First-principles data

Formula & System & Method & Remark & Transition level above valence band of 4H-SiC (+1/0) [eV] & Transition level above valence band of 4H-SiC (0/-1) [eV] \\
\hline
an O vacancy with added H near the interface of SiO2 on the polar faces of 4H-SiC (model 3) & 0.8 Å into the amorphous SiO2 from interface 1, the Si face, (0001), of 4H-SiC against SiO2 & HSE06 & one site in one model; its depth differs with its charge; this method missed its lab check & 1.87 & 2.84 \\